{"compound": "Ti3CrC4", "space_group": "R-3m", "system": "Mo incorporated on the Ti sublattice (site 2 of 2), 1 out of 12", "method": "DFT-r2SCAN", "remark": "doubtful", "substitutional energy [eV]": 1.6}